Computed values

Tl2Ag2USe4 (C2/m) by r²SCAN+rVV10 => d_NN(Ag–Se) 2.62 angstrom, d_NN(U–Se) 2.85 angstrom, d_NN(Tl–Se) 3.29 angstrom
orthorhombic Hf₃Rh₄Cu (Pmmm) by r2SCAN => d_NN(Hf–Rh) 2.61 angstrom, d_NN(Rh–Cu) 2.75 angstrom
monoclinic RbK₃Ag₂Bi₂ (Pm) by r²SCAN+rVV10 => electron effective mass at 9° from [101̄] 0.33 m₀, m_e* perpendicular to that axis 0.21 m₀
tetragonal tricopper silicide (I4/mmm) by r2SCAN => E_form -0.04 eV atom⁻¹; vs expt.: Cu3Si (phase not stated): formation enthalpy -13.6 kJ/mol
La3PtAg (P-1) by r2SCAN => density of states at the Fermi energy including spin-orbit interaction 0.88 per eV per atom
monoclinic C₈H₈N₂Se (P2₁/c) by r²SCAN+rVV10 => hole effective mass at 13° from the c* axis 3.6 m₀, m_h* along b 7.6 m₀, m_h* (13° from a) 40 m₀
orthorhombic CuScSnTeSe₂ (Cmcm) by r2SCAN => V_zz(Cu) 2.35 ×10²¹ V/m², (V_xx − V_yy)/V_zz at the Cu site 0.59, magnitude of e²qQ/h at the Cu site 12.5 MHz, highest zero-field quadrupole resonance frequency of the Cu nuclei 6.62 MHz, V_zz(Sc) 1.22 ×10²¹ V/m², (V_xx − V_yy)/V_zz at the Sc site 0.12
K3CeY3Se8 (R-3m) by r²SCAN+rVV10 => V_zz(K) -1.34 ×10²¹ V/m², (V_xx − V_yy)/V_zz at the K site 0.33, magnitude of e²qQ/h at the K site 1.95 MHz, highest zero-field quadrupole resonance frequency of the K nuclei 0.992 MHz, V_zz(Ce) 5.45 ×10²¹ V/m², (V_xx − V_yy)/V_zz at the Ce site 0.00
monoclinic CsTlSiSeS₂ (C2/m) by r²SCAN+rVV10 shifted to the HSE06 gap => n(589 nm) at 17° from the a axis 2.31, refractive index at 589 nm for light polarized along b 2.34, refractive index at 55° from [001] at a wavelength of 589 nm 2.45
monoclinic CsRh₃S₅ (C2/m) by r2SCAN => electron band mass 1.50 m₀
monoclinic Hf₂TaSe₆ (C2/m) by r²SCAN+rVV10 => free-carrier plasma frequency 2.69 eV, square root of the mean-square Fermi velocity 4.75 ×10⁵ m/s, λ × ρ_0 34.1 ×10⁻¹⁶ Ω m², ω_p,min 0.96 eV, highest plasma frequency ω_p in any direction 3.58 eV, resistivity–mean free path product along the best axis 20.8 ×10⁻¹⁶ Ω m²
orthorhombic Hf₂Fe₂Al (Immm) by r2SCAN => free-carrier plasma frequency 2.09 eV, square root of the mean-square Fermi velocity 2.34 ×10⁵ m/s, λ × ρ_0 28.8 ×10⁻¹⁶ Ω m², ω_p,min 1.76 eV, highest plasma frequency ω_p in any direction 2.32 eV, resistivity–mean free path product along the best axis 24.5 ×10⁻¹⁶ Ω m²